| formula | theory | work of separation [J/m²] | shortest distance across [Å] | interface dipole [eV] |
|---|---|---|---|---|
| cubic GaP(110) covered by cubic PbSe(110) | r2SCAN+rVV10 | 0.47 | 2.47 | -0.78 |